Calculated properties

* near-interface V_In, a-Al2O3 on bixbyite In2O3(001), 3.7 Å deep in bixbyite-phase In2O3, relative to interface 1: HISS (remark: one site in one model; a metastable level in HSE06; the same calculation in HSE06 missed its lab check) transition level above valence band of bixbyite In2O3 (0/-1) 2.67 eV, transition level above valence band of bixbyite In2O3 (-1/-2) 1.94 eV, transition level above valence band of bixbyite In2O3 (-2/-3) 2.33 eV